1. monoclinic ordered GdI₀.₅Cl₂.₅ (Pm): r2SCAN ρ 4.43 g/cm³, energy above the lowest-energy combination of other phases 21 meV/atom, atomization energy per atom 4.39 eV per atom
2. rhombohedral Ti₂PSe₂ (R-3m): r2SCAN+rVV10 ρ 4.94 g/cm³, energy above the lowest-energy combination of other phases 14 meV/atom, atomization energy per atom 5.06 eV per atom, total density of states (TDOS) at EF 0.40 per eV per atom
3. cubic Laves phase SrPd₂ (Fd-3m): r2SCAN ρ 8.23 g/cm³, energy above the lowest-energy combination of other phases -63 meV/atom, atomization energy per atom 3.99 eV per atom, total density of states (TDOS) at EF 0.32 per eV per atom; vs experiment: density = 8.474 g/cm³ (Cu2Mg type (C15))
4. trigonal Hf₂₀Si₁₂ON₃ (P-31m), no spin: r2SCAN ρ 11.33 g/cm³, atomization energy per atom 6.72 eV per atom, total density of states (TDOS) at EF 0.249 per eV per atom
5. hexagonal BaErAl₃SiO₃N₄ (P6₃mc): r2SCAN+rVV10 ρ 5.35 g/cm³, energy above the lowest-energy combination of other phases 19 meV/atom
6. monoclinic Zn₄Fe₄Rh₃TiO₁₆ (C2/c): HSE06 ρ 6.01 g/cm³, energy above the lowest-energy combination of other phases 15 meV/atom
7. Mn14FeGa (Cmmm): r2SCAN ρ 6.51 g/cm³, energy above the lowest-energy combination of other phases 31 meV/atom, atomization energy per atom 3.31 eV per atom, total density of states (TDOS) at EF 0.65 per eV per atom
8. tetragonal carbon ditelluride (I-42d), no spin: r2SCAN+rVV10 ρ 6.00 g/cm³, atomization energy per atom 3.28 eV per atom, total density of states (TDOS) at EF 0.062 per eV per atom
9. Cd4MnTe4Se (I-4): r2SCAN+rVV10 ρ 5.58 g/cm³, energy above the lowest-energy combination of other phases 41 meV/atom, atomization energy per atom 2.71 eV per atom
10. trigonal InGeSe₃ (P-31m): r2SCAN+rVV10 ρ 5.49 g/cm³, energy above the lowest-energy combination of other phases -42 meV/atom, atomization energy per atom 3.47 eV per atom
11. rhombohedral ordered Rb₀.₂₅Na₀.₇₅Ag₂ (R3m): r2SCAN ρ 6.44 g/cm³, energy above the lowest-energy combination of other phases 41 meV/atom, atomization energy per atom 2.26 eV per atom, total density of states (TDOS) at EF 0.28 per eV per atom
12. orthorhombic Sr₂ThO₄ (Pbam): r2SCAN ρ 6.56 g/cm³, energy above the lowest-energy combination of other phases 27 meV/atom, atomization energy per atom 6.44 eV per atom